Simulation summary

amorphous 3:1:1 indium-gallium-zinc oxide, In atom (neighbours O at 2.11, 2.12, 2.15 and 2.16 Å; nearest metal Zn at 3.27 Å; 2.12 Å from the defect) with the most spin in its sphere at an O vacancy holding one H (charge 0; as H on metal; the missing O was bonded to 3 In; nearest metals In at 2.0 Å, In at 2.1 Å, In at 2.1 Å, Ga at 3.5 Å and In at 3.8 Å) by LAK on r²SCAN geometries (remark: a learned potential made the glass; it may ionize in a larger cell; this form is never the stable one in HSE06) → s-like net spin within the atom's PAW radius 0.158 electrons, spin-up minus spin-down p occupancy of the atom's PAW sphere 0.078 electrons, local d spin magnetization in the PAW sphere 0.004 electrons